Calculated properties

| compound | symmetry | system | theory | remark | result |
|---|---|---|---|---|---|
| Sc4ZrN5 | Immm | interstitial He | r²SCAN | - | interstitial helium binding energy -3.44 eV; change in cell volume induced by one extra helium atom 5.1 Å^3; total magnetic moment of the cell with one extra He atom relative to the pristine cell 0.00 μ_B |
| Ca₂ZnGa₃ | Cm | Heᵢ defect | r²SCAN | - | interstitial helium binding energy -1.21 eV; change in cell volume induced by one extra helium atom 7.0 Å^3; total magnetic moment of the cell with one extra He atom relative to the pristine cell 0.00 μ_B |
| Nb₄Rh | R3̄m | Heᵢ defect | r²SCAN | in a cell of 20 atoms | interstitial helium binding energy -3.75 eV; change in cell volume induced by one extra helium atom 7.4 Å^3 |
| MgRuO₄ | P2/c | Heᵢ defect | r²SCAN | in a cell of 48 atoms | interstitial helium binding energy -1.35 eV; change in cell volume induced by one extra helium atom 5.1 Å^3 |
| A15 Nb3Si | Pm-3n | interstitial He | r²SCAN | - | interstitial helium binding energy -3.04 eV; change in cell volume induced by one extra helium atom 6.9 Å^3; total magnetic moment of the cell with one extra He atom relative to the pristine cell 0.00 μ_B |
| Hf₄CN | I4₁md | Heᵢ defect | r²SCAN | - | interstitial helium binding energy -2.84 eV; change in cell volume induced by one extra helium atom 3.3 Å^3; total magnetic moment of the cell with one extra He atom relative to the pristine cell 0.00 μ_B |
| CaNi₃ZnAl | P2/m | Heᵢ defect | r²SCAN | - | interstitial helium binding energy -1.47 eV; change in cell volume induced by one extra helium atom 4.3 Å^3; total magnetic moment of the cell with one extra He atom relative to the pristine cell 0.00 μ_B |
| Fe₆GaB₂ | Immm | Heᵢ defect | r²SCAN | - | interstitial helium binding energy -4.04 eV; change in cell volume induced by one extra helium atom 8.1 Å^3; total magnetic moment of the cell with one extra He atom relative to the pristine cell 0.15 μ_B |
| Gd₆MnPo₂ | P6̄2m | Heᵢ defect | r²SCAN | - | interstitial helium binding energy -1.45 eV; change in cell volume induced by one extra helium atom 11.6 Å^3; total magnetic moment of the cell with one extra He atom relative to the pristine cell 0.21 μ_B |
| Ta3W | Immm | interstitial He | r²SCAN | - | interstitial helium binding energy -3.86 eV; change in cell volume induced by one extra helium atom 4.9 Å^3; total magnetic moment of the cell with one extra He atom relative to the pristine cell 0.00 μ_B |
| GaTi₈N₄ | I4/m | Heᵢ defect | r²SCAN | - | interstitial helium binding energy -2.97 eV; change in cell volume induced by one extra helium atom 4.4 Å^3; total magnetic moment of the cell with one extra He atom relative to the pristine cell 0.00 μ_B |
| w-InN | - | Heᵢ defect | r²SCAN | - | interstitial helium binding energy -1.15 eV; change in cell volume induced by one extra helium atom 2.9 Å^3; total magnetic moment of the cell with one extra He atom relative to the pristine cell 0.00 μ_B |
| Ti₁₀Ga₃As₃ | P6̄2m | Heᵢ defect | r²SCAN | - | interstitial helium binding energy -2.01 eV; change in cell volume induced by one extra helium atom 4.8 Å^3; total magnetic moment of the cell with one extra He atom relative to the pristine cell 0.01 μ_B |
| WMo3 | Fm-3m | interstitial He | r²SCAN | sensitive to the k-mesh | interstitial helium binding energy -5.61 eV |
| YNi₉Si₃ | C2/m | Heᵢ defect | r²SCAN | - | interstitial helium binding energy -3.15 eV; change in cell volume induced by one extra helium atom 8.2 Å^3; total magnetic moment of the cell with one extra He atom relative to the pristine cell 0.00 μ_B |
| ZrIrGe | Pnma | Heᵢ defect | r²SCAN | - | interstitial helium binding energy -2.85 eV; change in cell volume induced by one extra helium atom 6.0 Å^3; total magnetic moment of the cell with one extra He atom relative to the pristine cell 0.00 μ_B |
| Ti₂V₂C₃ | C2/m | Heᵢ defect | r²SCAN | - | interstitial helium binding energy -2.86 eV; change in cell volume induced by one extra helium atom 5.0 Å^3; total magnetic moment of the cell with one extra He atom relative to the pristine cell 0.00 μ_B |
| ordered ScSe₀.₂₅S₀.₇₅ | Cmmm | Heᵢ defect | r²SCAN | - | interstitial helium binding energy -2.18 eV; change in cell volume induced by one extra helium atom 8.2 Å^3; total magnetic moment of the cell with one extra He atom relative to the pristine cell 0.00 μ_B |
| Sc₂Zr₃N₄ | P3̄m1 | Heᵢ defect | r²SCAN | - | interstitial helium binding energy -2.26 eV; change in cell volume induced by one extra helium atom 3.4 Å^3; total magnetic moment of the cell with one extra He atom relative to the pristine cell -1.21 μ_B |
| La₃Ni₄P₄O₂ | I4/mmm | Heᵢ defect | r²SCAN | - | interstitial helium binding energy -1.41 eV; change in cell volume induced by one extra helium atom 5.9 Å^3; total magnetic moment of the cell with one extra He atom relative to the pristine cell 0.00 μ_B |
| NiAs-type PdTe | - | Heᵢ defect | r²SCAN | - | interstitial helium binding energy -1.27 eV; change in cell volume induced by one extra helium atom 5.0 Å^3; total magnetic moment of the cell with one extra He atom relative to the pristine cell 0.00 μ_B |
| SrNb4O6 | P4/mmm | interstitial He | r²SCAN | - | interstitial helium binding energy -1.19 eV; change in cell volume induced by one extra helium atom 2.2 Å^3; total magnetic moment of the cell with one extra He atom relative to the pristine cell 0.00 μ_B |
| V₄C | I4₁/amd | Heᵢ defect | r²SCAN | - | interstitial helium binding energy -3.37 eV; change in cell volume induced by one extra helium atom 3.7 Å^3; total magnetic moment of the cell with one extra He atom relative to the pristine cell 0.00 μ_B |
| La2Co | C2/m | interstitial He | r2SCAN+rVV10 | - | interstitial helium binding energy -0.91 eV; change in cell volume induced by one extra helium atom 16.1 Å^3; total magnetic moment of the cell with one extra He atom relative to the pristine cell 0.00 μ_B |
| ZnGa | Cmcm | Heᵢ defect | r²SCAN | for that concentration alone | interstitial helium binding energy -1.68 eV |
| Ni4B3 | C2/c | interstitial He | r²SCAN | - | interstitial helium binding energy -3.42 eV; change in cell volume induced by one extra helium atom 9.1 Å^3; total magnetic moment of the cell with one extra He atom relative to the pristine cell 0.00 μ_B |
| Ti3P-type Ta₃Ge | - | Heᵢ defect | r²SCAN | - | interstitial helium binding energy -3.75 eV; change in cell volume induced by one extra helium atom 5.6 Å^3; total magnetic moment of the cell with one extra He atom relative to the pristine cell 0.00 μ_B |
| NbGeSb | P4/nmm | Heᵢ defect | r²SCAN | - | interstitial helium binding energy -2.78 eV; change in cell volume induced by one extra helium atom 6.8 Å^3; total magnetic moment of the cell with one extra He atom relative to the pristine cell 0.00 μ_B |
| YTiNi | P4/nmm | Heᵢ defect | r²SCAN | - | interstitial helium binding energy -1.54 eV; change in cell volume induced by one extra helium atom 3.8 Å^3; total magnetic moment of the cell with one extra He atom relative to the pristine cell 0.00 μ_B |
| HgSn₃SbP | P2₁/m | Heᵢ defect | r²SCAN | - | interstitial helium binding energy -0.63 eV; change in cell volume induced by one extra helium atom 12.6 Å^3; total magnetic moment of the cell with one extra He atom relative to the pristine cell 0.00 μ_B |
| Sr2Fe2OSe2F2 | I4/mmm | interstitial He | r²SCAN | - | interstitial helium binding energy -1.15 eV; change in cell volume induced by one extra helium atom 8.8 Å^3; total magnetic moment of the cell with one extra He atom relative to the pristine cell 0.00 μ_B |
| Sr₁₁LaFe₆Mo₆O₃₆ | P1 | Heᵢ defect | r2SCAN+U | - | interstitial helium binding energy -1.52 eV; change in cell volume induced by one extra helium atom 4.2 Å^3; total magnetic moment of the cell with one extra He atom relative to the pristine cell 0.00 μ_B |